First-principles data

Q: What does HSE06 give for a Ti–vacancy defect pair (Ti_Hf–V_O) in monoclinic hafnia (P21/c, No. 14) (charge +1, spin 1/2, on the O site with 3 Hf at a mean 2.08 Å, about C1 symmetry, nucleus: O with 1 Ti at 2.02 Å and 3 Hf at 2.14 to 2.23 Å, 2.02 Å from the atom with the most spin)?
A: The ¹⁷O Fermi contact term is -0.83 MHz, the uniaxial hyperfine constant b of the oxygen-17 nucleus (A∥ = a + 2b) is -2.89 MHz, the nuclear quadrupole coupling constant of ¹⁷O is -0.71 MHz, the η_EFG is 0.61, the Voronoi atomic spin population ρ is 0.017 electrons and the atomic p spin population ρp (PAW sphere) is 0.004 electrons.

Q: What does PBEsol on HSE06 geometries give for As on Si's site next to As on Si's site in alpha-quartz SiO2 (P3221) (charge +1, spin 1/2, about C1 symmetry, nucleus: O with 1 Si at 1.65 Å and 1 As at 1.78 Å, 1.78 Å from the atom with the most spin) (remark: this charge is never the stable one)?
A: The ¹⁷O Fermi contact term is -55.0 MHz, the uniaxial hyperfine constant b of the oxygen-17 nucleus (A∥ = a + 2b) is -38.0 MHz, the nuclear quadrupole coupling constant of ¹⁷O is -6.01 MHz and the Voronoi atomic spin population ρ is 0.218 electrons.